- LiH₇S₄O₁₆ (P-1, triclinic): evGW0 from r2SCAN minimum vertical QP gap in eigenvalue-only self-consistent GW with fixed W (evGW0) 10.68 eV
- BiCdS2Cl (Pnma): evGW0 from r2SCAN minimum vertical QP gap in eigenvalue-only self-consistent GW with fixed W (evGW0) 3.14 eV
- Na₂C₂ (I4₁/acd, tetragonal): evGW0 from PBE minimum vertical QP gap in eigenvalue-only self-consistent GW with fixed W (evGW0) 6.40 eV
- Rb7Br9 (P2/m): evGW0 from r2SCAN minimum vertical QP gap in eigenvalue-only self-consistent GW with fixed W (evGW0) 5.47 eV
- cristobalite-like BPO₄: evGW0 from r2SCAN minimum vertical QP gap in eigenvalue-only self-consistent GW with fixed W (evGW0) 11.91 eV
- orthorhombic BeSiN₂ (Pna2₁, orthorhombic): evGW0 from PBE minimum vertical QP gap in eigenvalue-only self-consistent GW with fixed W (evGW0) 7.47 eV
- wurtzite-derived Mg₂PN₃: evGW0 from PBE minimum vertical QP gap in eigenvalue-only self-consistent GW with fixed W (evGW0) 6.55 eV
- cinnabar-type HgTe: evGW0 from r2SCAN minimum vertical QP gap in eigenvalue-only self-consistent GW with fixed W (evGW0) 1.26 eV; vs observed: HgTe (zincblende, F-43m): band gap 0.0 eV (298 K, zero-gap, direct)